Calculated properties

Q: What does AM05 give for Ga4AlAs5 (space group Cm) (remark: doubtful: it includes the strain energy of another functional's geometry)?
A: The formation energy is -0.35 eV per atom.